First-principles data

Calculations on NbSn2 (space group Fddd) with LDA yield a density of states within about 0.4 eV of the Fermi level of 0.543 states/eV per atom.
Calculations on a nanosheet of TiSSe with PBE yield a density of states within about 0.4 eV of the Fermi level of 0.259 states/eV per atom.
Calculations on Ge substituting for Al (site 5 of 6) in Ti2NbMoAl12 (space group Pmmm) (1 in 24) with rev-vdW-DF2 yield a density of states within about 0.4 eV of the Fermi level of 0.294 states/eV per atom.
With r2SCAN, we obtain for a neutral indium vacancy defect (Vac_{In}) in Al3In (space group I4/mmm) (supercell of 36 atoms) a density of states within about 0.4 eV of the Fermi level of 0.428 states/eV per atom.